Simulation summary

compound; symmetry; case; functional; net magnetic moment μ [μB per atom]; measured
half-Heusler NiMnSb; F-43m, No. 216; external pressure of 20 GPa; PBE; 1.3; NiMnSb (C1b, F-43m) at ambient pressure: saturation moment per atom 1.28 μB